Computed values

r2SCAN+SOC predicts that a neutral Ga-on-S antisite in HfGaS (space group P4/nmm) (24-atom cell) has an electronic density of states near the Fermi level (within about 0.4 eV) of 0.274 states/eV per atom.

HSE06 gives substitutional Ni on the Cu site (Ni_Cu) (site 3 of 3) in Mg3IrCu2 (space group P-3m1) (1 in 12) an electronic density of states near the Fermi level (within about 0.4 eV) of 0.289 states/eV per atom.

PBEsol gives Sc2InAlC (space group P4/mmm) an electronic density of states near the Fermi level (within about 0.4 eV) of 0.280 states/eV per atom.

PBEsol predicts that MoRu10Co (space group R-3) has an electronic density of states near the Fermi level (within about 0.4 eV) of 1.101 states/eV per atom.

PBEsol predicts that substitutional Ba on the Sr site (Ba_Sr) in SrYGa4 (space group I-4m2) (1 in 5) has an electronic density of states near the Fermi level (within about 0.4 eV) of 0.572 states/eV per atom.

PBEsol predicts that a neutral Cu interstitial in ScIn2S4 (space group Imma) (28-atom cell) has an electronic density of states near the Fermi level (within about 0.4 eV) of 0.287 states/eV per atom.

r2SCAN+SOC predicts that neutral interstitial N (N_i) in IrRh2Al8 (space group P1) (33-atom cell) has an electronic density of states near the Fermi level (within about 0.4 eV) of 0.279 states/eV per atom.

r2SCAN+rVV10 gives CrPd5P (space group P4/mmm) an electronic density of states near the Fermi level (within about 0.4 eV) of 0.620 states/eV per atom, a near-EF spin polarization of 66.41 % and a largest single-site spin moment (m_max) of 3.578 μB.

HSE06 gives Sc2Pt3Sn (space group P-3m1) an electronic density of states near the Fermi level (within about 0.4 eV) of 0.378 states/eV per atom.

r2SCAN+SOC predicts that substitutional Pd on the Pt site (Pd_Pt) in Hf5Co2Pt (space group Fmmm) (1 in 4) has an electronic density of states near the Fermi level (within about 0.4 eV) of 0.971 states/eV per atom.

r2SCAN gives Ga substituting for Ti in ZrTi2N4 (space group Cmcm) (1 in 12) an electronic density of states near the Fermi level (within about 0.4 eV) of 0.127 states/eV per atom.

HSE06 gives a neutral Ca-on-Mg antisite defect (Ca_Mg) in CaMgLa2 (space group P4mm) (32-atom cell) an electronic density of states near the Fermi level (within about 0.4 eV) of 0.940 states/eV per atom.

MS-B86bl predicts that Y2PdAu3Ga4 (space group P-4m2) has an electronic density of states near the Fermi level (within about 0.4 eV) of 0.450 states/eV per atom.

HSE06 predicts that substitutional In on the Si site (In_Si) in A15 Nb3Si (1 in 16) has an electronic density of states near the Fermi level (within about 0.4 eV) of 0.805 states/eV per atom.

BLYP predicts that substitutional Bi on the Se site (Bi_Se) (next to 3 In and 1 Mg) in MgMnIn4Se8 (space group R3m) (1 in 16) (remark: not the ground state) has an electronic density of states near the Fermi level (within about 0.4 eV) of 0.245 states/eV per atom, a near-EF spin polarization of 46.48 %, a total spin magnetic moment of the cell of 9.185 μB and a largest single-site spin moment (m_max) of 4.172 μB.

r2SCAN+D4 predicts that Ca4Zn3Cu3Al2 (space group Pm) has an electronic density of states near the Fermi level (within about 0.4 eV) of 0.433 states/eV per atom.

TM gives Sn substituting for S in 1T-VS2 (space group P-3m1) (1 in 18) an electronic density of states near the Fermi level (within about 0.4 eV) of 0.605 states/eV per atom, a near-EF spin polarization of 31.73 %, a total spin magnetic moment of the cell of 10.49 μB and a largest single-site spin moment (m_max) of 1.299 μB.

HSE06 predicts that ScAl2 (space group P63/mmc) has an electronic density of states near the Fermi level (within about 0.4 eV) of 0.466 states/eV per atom.

PBEsol predicts that HfZr2Ir2Cu (space group C2/m) (remark: doubtful: it relaxed to a cell whose proportions differ from the given one's by over 8%) has an electronic density of states near the Fermi level (within about 0.4 eV) of 0.668 states/eV per atom and a Zr3Ir2Cu–Hf3Ir2Cu mixing energy (Cmmm endmembers as reference) of -2.529 meV/atom.

LDA gives substitutional In on the W site (In_W) in epsilon-W2C (1 in 18) an electronic density of states near the Fermi level (within about 0.4 eV) of 0.506 states/eV per atom.

PBEsol predicts that Ir substituting for Pt (7-fold site) in SrPt3Si2 (space group P63/mmc) (1 in 18) (remark: doubtful) has an electronic density of states near the Fermi level (within about 0.4 eV) of 0.422 states/eV per atom.

r2SCAN gives Ge substituting for Sn in Ba4LaSn3O12 (space group Im-3m) (1 in 6) an electronic density of states near the Fermi level (within about 0.4 eV) of 0.580 states/eV per atom.

LDA predicts that substitutional Cd on the Zn site (Cd_Zn) in CuZnRhO4 (space group Imma) (1 in 4) has an electronic density of states near the Fermi level (within about 0.4 eV) of 0.622 states/eV per atom.

LDA gives substitutional Se on the S site (Se_S) in 1T-NbS2 (1 in 18) an electronic density of states near the Fermi level (within about 0.4 eV) of 0.533 states/eV per atom.